DFT results

r2SCAN meta-GGA gives Nb$_2$TaCN$_2$ (Imm2) (under biaxial strain of +3% in the (001) plane) a longest distance from C to its first shell of neighbours of 2.261 Å and a strain normal to the (001) plane of -2.702 %.
r2SCAN meta-GGA gives Pb$_4$C$_3$Ge (Amm2) (under biaxial strain of -2% in the (010) plane) a longest distance from C to its first shell of neighbours of 2.477 Å and a strain normal to the (010) plane of 1.579 %.